Computed values

Calculations on orthorhombic IrCu3Al8 (space group C222) (+3% biaxial strain in the (001) plane, other dimensions held) with MACE-MPA-0 (machine-learned potential) yield a strain energy per atom of 21.58 meV/atom and a ⟨σ∥⟩ (tension positive) of 6.881 GPa. Calculations on tetragonal Ti2Ag (space group I4/mmm) (-1% biaxial strain in the (001) plane) with PET-OMat-S (machine-learned potential) yield a strain energy per atom of 1.110 meV/atom and a ⟨σ∥⟩ (tension positive) of -1.005 GPa. With PET-OMat-S (machine-learned potential), we obtain for tetragonal TaCuAl2 (space group I4/mmm) (+3.38% shear strain between [100] and [001]) a strain energy per atom of 2.842 meV/atom and a shear stress σs of 1.785 GPa. Calculations on orthorhombic RuNbO4 (space group Cmmm) (+1.6% biaxial strain in the (100) plane) with MACE-MPA-0 (machine-learned potential) yield a strain energy per atom of 7.328 meV/atom and a ⟨σ∥⟩ (tension positive) of 6.252 GPa. With PET-OMAD-S (machine-learned potential), we obtain for Pb3SnSeTe3 (space group P4/mmm) (-1% uniaxial strain along [110]) a strain energy per atom of 1.157 meV/atom and a tension-positive uniaxial stress of -1.199 GPa. With MACE-MPA-0 (machine-learned potential), we obtain for Co3Sn2S2 (space group R-3m) (+3% biaxial strain in the (10-10) plane) a strain energy per atom of 15.84 meV/atom and a ⟨σ∥⟩ (tension positive) of 4.981 GPa. With MS2, we obtain for MgGeN2 (space group P3m1) (-2.25% biaxial strain in the (0001) plane, other dimensions held) a strain energy per atom of 15.60 meV/atom and a ⟨σ∥⟩ (tension positive) of -9.138 GPa. Calculations on a sheet of ScTeCl (+3.6% uniaxial strain in its plane, at right angles to a shortest lattice vector) with DFT-PBEsol yield a strain energy per atom of 0.711 meV/atom and a uniaxial stress as force per unit width (positive for tension) of 0.178 N/m. Calculations on L12 FeNi3 (space group Pm-3m) (+0.5% uniaxial strain along [001]) with WC (remark: doubtful: it includes the strain energy of another functional's geometry) yield a strain energy per atom of 0.100 meV/atom. With PET-MAD-S 1.6 (machine-learned potential), we obtain for tetragonal LiAu3 (space group I4/mmm) (+1.5% biaxial strain in the (001) plane) a strain energy per atom of 1.980 meV/atom and a ⟨σ∥⟩ (tension positive) of 1.145 GPa. With DFT-PBEsol, we obtain for monoclinic Li2TaNbO6 (space group C2) (+1% uniaxial strain along [001]) a strain energy per atom of 0.156 meV/atom and a tension-positive uniaxial stress of 0.972 GPa. With SevenNet-l3i5 (machine-learned potential), we obtain for orthorhombic Pt3PdZn4 (space group Pmm2) (+1.5% biaxial strain in the (001) plane) a strain energy per atom of 1.840 meV/atom and a ⟨σ∥⟩ (tension positive) of 1.279 GPa. With DFT-PBEsol, we obtain for trigonal InGaN2 (space group P3m1) (-3% biaxial strain in the (11-20) plane) a strain energy per atom of 21.84 meV/atom and a ⟨σ∥⟩ (tension positive) of -8.489 GPa. With PET-OMat-S (machine-learned potential), we obtain for hexagonal ZrWC2 (space group P-6m2) (+2% biaxial strain in the (0001) plane, other dimensions held) a strain energy per atom of 17.74 meV/atom and a ⟨σ∥⟩ (tension positive) of 11.50 GPa. With SevenNet-l3i5 (machine-learned potential), we obtain for defect chalcopyrite CdIn2Te4 (space group I-4) (+1.6% uniaxial strain along [001], other dimensions held) a strain energy per atom of 0.857 meV/atom and a tension-positive uniaxial stress of 0.456 GPa. Calculations on Pd (space group Fm-3m) (+2% biaxial strain in the (001) plane) with MEAM (force field) yield a strain energy per atom of 4.679 meV/atom and a ⟨σ∥⟩ (tension positive) of 2.410 GPa.